First-principles data

* Al2SbAs (P-4m2), Ge on Sb's site, an ordered alloy: hybrid DFT (HSE06) (remark: not checked against measurements) most positive thermodynamically stable charge state 0.00 e, lowest value of q among the stable charge states -1 e
* a-InGaO (In:Ga = 1:5), Ga atom (bonded to 4 O; 3.61 Å from the defect) at an O vacancy (charge 0; the missing O was bonded to 1 In and 2 Ga; nearest metals Ga at 1.3 Å, Ga at 1.8 Å, In at 2.4 Å, Ga at 3.3 Å and Ga at 3.6 Å): HSE06 on r2SCAN geometries (remark: such values missed their lab check; a learned potential made the glass) ⁷¹Ga QCC (C_Q) 23.3 MHz
* a-SiO2 (4.1 OH/nm²), loss peak (mostly the O-H stretch of hydrogen-bonded OH bonded to Si) in the infrared difference spectrum (after less before, reacting groups only, field normal to the surface, 20 cm-1 line width) of the step O-H* + SiMe3(OMe) → O-SiMe2(OMe)* + CH4, lateral cell size 1.5 nm²: r2SCAN+rVV10 (remark: such values missed their lab check in r2SCAN+rVV10; one small patch, and a learned potential made the glass; the product may have lower forms) harm. freq. 3513 cm-1
* gas-phase proton-transfer reaction SiH(OCH3)3 + H2 → SiH2(OCH3)2 + CH3OH: ωB97X-D3(BJ) interatomic distance R(Si-H) of the newly created bond in the first product 1.48 Å, Si–H Mayer bond order in the first product (new bond) 0.95, partial atomic charge (Hirshfeld) on Si in product 1 0.44 e, distance between the newly bonded H and O atoms in the second product 0.96 Å, Mayer bond order of the new H-O bond in the second product 0.98
* cubic zinc-blende AlN with 4.17% of the cations substituted by Zn and 4.17% by Sn, cell and ions relaxed to zero stress, single Al44Zn2Sn2N48 SQS cell: r2SCAN+rVV10 Bader charge of Al (average) 2.49 e, Bader charge of Sn (average) 2.00 e, Bader charge of Zn (average) 1.07 e, Bader charge of N (average) -2.41 e
* centrosymmetric orthorhombic (Pbcn) HfO2 with Ce dopants on 12.5% of the metal sites, epitaxially strained to the (001) plane of the polar phase at -2% biaxial strain, in its own lowest-energy orientation, single Hf28Ce4O64 SQS: r2SCAN+rVV10 Bader charge of Ce (average) 2.43 e, Bader charge of Hf (average) 2.73 e, Bader charge of O (average) -1.35 e
* B adatom on bare TiC(100): RPBE (remark: not checked against measurements) E_ads (vs. isolated atom, negative = bound) -5.155 eV
* vanadium nitride (P-6m2), titanium on the vanadium site: optB86b-vdW on r2SCAN geometries (remark: not checked against measurements) solution energy of Ti relative to bulk Ti and bulk V -0.27 eV
* freestanding (100)-oriented Hf0.5Zr0.5O2 thin film 6 cation layers thick, cut from the ferroelectric orthorhombic Pca2_1 phase, polarization on c, alternating Hf and Zr layers, (1×2) cell, bare surfaces, 1 Mg-for-Hf substitution and 1 O vacancy per 51 Å² cell, dopants in the middle layers: one-shot HSE06 on r2SCAN+rVV10 orbitals and geometries (remark: not checked against measurements; the doped film is only metastable; includes a rearrangement of a face) magnesium dissolution energy (rock-salt MgO in, monoclinic HfO2 out) 1.386 eV per Mg
* H/Si(100)-(2×1) (two H per dimer, one on each atom), one impact of a neutral 5 eV H atom, 0° incidence, line of flight 1.92 Å from Si located 1.2 Å under the top and 0.14 Å from Si located 2.5 Å under the top, surface temperature 0 K, depths relative to the host's highest atom, below positive: r2SCAN molecular dynamics (remark: one trajectory, not a mean) depth of the impinging particle after 12.9 fs of simulation time 1.46 Å, depth of the impinging particle after 13.2 fs of simulation time 1.47 Å, depth of the impinging particle after 18 fs of simulation time 0.33 Å, depth of the impinging particle after 24.4 fs of simulation time -1.37 Å, depth of the impinging particle after 31.1 fs of simulation time -3.10 Å, depth of the impinging particle after 35.6 fs of simulation time -4.26 Å
* clean α-Al2O3(0001) surface, band of the symmetric C-H stretch of CH3 bonded to Si (2 modes per cell) at the reacting site after the step SiMe3Cl → SiMe3* + Cl*, lateral cell size 1.4 nm²: DFT-PBEsol (remark: other bonds also changed, which the equation doesn't show; the product may have lower forms) average bond length for the stretching mode 1.104 Å
* lead zirconate (Pbam), ruthenium on the zirconium site, using elemental reference phases for the atomic chemical potentials: rev-vdW-DF2 with HSE06 band edges (remark: not checked against measurements) formation energy with the Fermi level at midgap 8.05 eV, defect charge state q (E_F at midgap) 0.00 e
* CH2N on Al-terminated Ni2Al3(10-11): rev-vdW-DF2 (remark: this method missed its lab check) formation energy referenced to gas-phase CH4, NH3 and H2 0.16 eV
* a-InGaO (In:Ga = 1:2), In atom (bonded to 6 O at 2.09 to 2.30 Å), undefected host, quenched structure no. 6: HSE06 on r2SCAN geometries (remark: such values missed their lab check, which had only other elements; a learned potential made the glass) C_Q(¹¹⁵In) 112 MHz
* InAl3P4 (P-43m), yttrium on the indium site, alloy with an ordered atomic arrangement: r2SCAN with HSE06 band edges single stable charge state of the dopant 0.00 e
* Y-doped tetragonal PbTiO3 (Y on the Ti site at a head-to-tail 90° (101) domain wall), charge state -1, defect at fractional coordinates (0.5, 0.5, 0.5) of the nonpolar parent cell, one defect per 89 Å² of domain wall: r2SCAN on r2SCAN+rVV10 geometries (remark: not checked against measurements; a lower bound) energy barrier for moving the defect-free domain wall over the same wall area 0.047 eV
* B at a subsurface interstitial site of Sc-terminated ScSi(010), a, b, c with c < a < b, 1.7 atoms of B per nm², most favourable site in the first 2.15 Å under the surface: rev-vdW-DF2 (remark: run without spin, though it may be magnetic; metastable, as a structure with a displaced host atom lies over 1 eV lower) height of B relative to the top atomic plane of the clean surface -0.83 Å, nearest B–Si separation 1.92 Å, nearest B–Sc separation 2.20 Å, Bader charge of the boron atom -1.98 e
* diamond (carbon), complex formed by the vacancy and tin on a lattice site, charge 0, spin 1, about D3d symmetry, nucleus: C with 4 C at 1.51 to 1.56 Å, 1.51 Å from the atom with the most spin, mean of 12 alike: r2SCAN on HSE06 geometries (remark: in a test radical the isotropic part was over 25% off the all-electron value) isotropic HFCC for ¹³C -4.03 MHz, ¹³C anisotropic hyperfine parameter b (A∥ = a + 2b) 0.72 MHz
* O diffusion toward the bulk at the Si-terminated TaSi2(10-12) surface, weakest-bound atom of a 9.8 atoms/nm² O adlayer (10 per supercell), from its preferred adsorption site to its preferred subsurface site in the top 2.15 Å, others still adsorbed: RPBE on rescaled rev-vdW-DF2 geometries (remark: not checked against measurements; metastable, as a structure with one of the layer's atoms under the surface lies lower; a whole plane shifted sideways, so it may depend on the slab's size) ZPE-uncorrected overall barrier 2.18 eV
* the reaction Al(CH3)2Cl* → Al(CH3)Cl* + CH3* on Al/Rh-terminated RhAl(110) precovered with 7.9 CH3 per nm², 1.01 nm² cell: RPBE//rev-vdW-DF2 E_a,app (from the gas-phase reactant) 3.94 eV
* elementary step Hf(NH3)Cl3* → HfCl3* + NH3* on HfN(100) with mixed Hf/N termination: rev-vdW-DF2 transition-state Hf–N bond length for the bond being broken 3.21 Å, ν‡ (magnitude of the imaginary frequency, fixed slab) 52 cm-1, q_Bader(ads) at the TS -0.58 e, ZPE correction to E_a,fwd 0.00 eV
* the aqueous cleavage of the Si-O bond of Si(C(CH3)3)(CH3)2-OSiH3 (a cluster model of a silylated oxide or low-k film) by HF2⁻, 3 further explicit waters, etchant at 1 mol/L, direct path with no adduct: r2SCAN-D4/SMD//B3LYP-D4 (remark: this method missed its lab check) ΔG of the reactant complex vs. separated reactants (25 °C) 24.5 kJ mol⁻¹, transition-state free energy relative to infinitely separated reactants at 25 °C (Si–F bond forms as Si–O bond breaks, with H transfer) 101.5 kJ mol⁻¹, G_rel of the product complex (25 °C, reference: infinitely separated reactants) 22.9 kJ mol⁻¹
* V_Si near the interface of HfO2/SiO2 on Si0.75Ge0.25(001) strained to Si, interface 4, lower (001) surface of Si0.75Ge0.25 adjoining SiO2: site 4.5 Å within Si0.75Ge0.25, bonded to 1 Ge + 3 Si: hybrid DFT (HSE06) (remark: one site in one model) total spin moment in charge state +2 0.00 μ_B, minimum cross-vacancy Si-Ge distance, q = +2 3.64 Å
* binding of the H2PO4⁻ anion to [Bi(H2PO4)(H2O)7]²⁺ yielding [Bi(H2PO4)2(H2O)4]⁺ + 3 H2O in water, ligand, in any protonation state: phosphate: LC-ωPBE-D3(BJ)/SMD//B3LYP-D4 with no outer waters (remark: the same calculation in ωB97M-V/SMD missed its lab check; the method's mean absolute error on like measurements is 10.4 log units) log10 K_assoc at T = 25 °C 12.3
* amorphous multicomponent oxide with In, Ga and Zn cations in a mole ratio of 1:1:2, O atom (bonded to 1 In, 2 Ga and 1 Zn; to 2 Ga and 1 Zn without the defect; 3.61 Å from the defect) at an O vacancy (charge +2; the missing O was bonded to 1 In and 2 Ga; nearest metals Ga at 1.8 Å, In at 2.4 Å, Ga at 2.7 Å, Ga at 3.2 Å and In at 3.6 Å): DFT (r2SCAN) (remark: not checked against measurements; a learned potential made the glass; without the cell's charged background, about 0.2 eV higher per unit of positive charge; with the core hole its sign may differ) initial-state O 1s core-level shift (CLS) from the mean O binding energy in the defect-free film 0.72 eV, change in the atom's initial-state O 1s binding energy on introducing the defect 0.51 eV
* 4H-SiC (P63mc), B on C's site next to Mg on Si's site, in its lowest form at each charge: hybrid DFT (HSE06) (remark: not checked against measurements) ΔE_f (q = -1, E_F = E_VBM) at a hydrostatic volume change ΔV/V_0 = -1.5% 251 meV, ΔE_f (q = -1, E_F = E_VBM) at a hydrostatic volume change ΔV/V_0 = +1.5% -250 meV, ΔE_form (-2% biaxial strain, (001) plane, q = -1, E_F at VBM) 380 meV, ΔE_form (+2% biaxial strain, (001) plane, q = -1, E_F at VBM) -636 meV, ΔE_form (-1% strain, uniaxial stress ∥ [100], q = -1, E_F at VBM, most stable orientation) -20 meV, ΔE_form (+1% strain, uniaxial stress ∥ [100], q = -1, E_F at VBM, most stable orientation) -212 meV
* bilayer of a-ZrO2 on top of a-Al2O3, O atom (bonded to 3 Zr at 2.03 to 2.19 Å; 2.3 Å from the defect's centre; 1.5 Å into the amorphous ZrO2 from the interface) at an O vacancy (charge 0; 0.1 Å into the amorphous Al2O3 from the interface) in a stack: PBEsol ΔSCF on HSE06 geometries (remark: atoms' shifts narrowly missed their lab check; one small model of the interface) O 1s BE shift (reference: mean peak position inside the amorphous ZrO2, defect absent) -0.35 eV, ΔE_init(O 1s) relative to the mean binding energy inside defect-free a-ZrO2 -0.26 eV, final-state relaxation component of the oxygen 1s photoemission shift from the average line inside the amorphous ZrO2 before the defect is introduced -0.09 eV
* a-InGaZnO4 (6.9 OH/nm²), band of the rock of CH3 bonded to C (mixed with the C-C stretch of CH3 bonded to C; the highest in wavenumber of 3 such; one mode per cell) at the reacting site before the step O-H* + O-SiH2(NHtBu)* → (O)2SiH2* + tBuNH2 (earlier: SiH2(NHtBu)2 binds at O-H and loses NHtBu as tBuNH2), lateral cell size 1.2 nm²: r2SCAN+rVV10 (remark: such values missed their lab check in r2SCAN+rVV10; one small patch, and a learned potential made the glass) harm. freq. 1219 cm-1
* amorphous multicomponent oxide with In, Ga and Zn cations in a mole ratio of 3:1:1, O atom (bonded to 2 In and 1 Ga; 2.36 Å from the defect) at interstitial H (charge +1; as a hydroxyl; nearest metals In at 2.6 Å, In at 2.6 Å, In at 2.6 Å, Ga at 2.7 Å and In at 2.8 Å): DFT (r2SCAN) (remark: not checked against measurements; a learned potential made the glass; includes a lasting rearrangement of the glass; without the cell's charged background, about 0.2 eV higher per unit of positive charge; with the core hole its sign may differ) initial-state O 1s core-level shift (CLS) from the mean O binding energy in the defect-free film 0.33 eV, change in the atom's initial-state O 1s binding energy on introducing the defect -0.20 eV
* m-hafnium oxide, complex formed by scandium on the hafnium site and nitrogen on the oxygen site, charge-state-specific ground-state geometry: DD-r2SCAN (remark: the supercell may bias an open shell's anisotropy; not checked against measurements) gradient of formation energy against tensile biaxial strain, (001) plane, charge +1, p-type limit (E_F at VBM) -30 meV/%, formation energy change per unit tensile strain under [100] uniaxial stress, q = +1, E_F at the valence band maximum -26 meV/%
* ligand-exchange pathway from HfCl4 + GeH4 to HfHCl3 + GeH3Cl in the gas phase: CCSD(T)//ωB97X-D3(BJ) (remark: not checked against measurements; its basis overbinds saddles with such heavy atoms, so the barrier is probably too low) ΔH‡ (298 K, singlet path, vs. separated reactants) 145.0 kJ mol⁻¹
* zinc blende gallium phosphide (F-43m), complex formed by the phosphorus vacancy and cadmium on the gallium site, charge +2, atom: Ga with 3 P at 2.29 to 2.30 Å, 2.9 Å from the defect: PBEsol ΔSCF on r2SCAN geometries (remark: such values missed their lab check, which had only other elements; one k-point can split like atoms by about 0.3 eV; less sure, as charge may have moved towards the hole) Ga 2p core-electron binding energy shift (ΔCEBE) relative to the pristine lattice 1.10 eV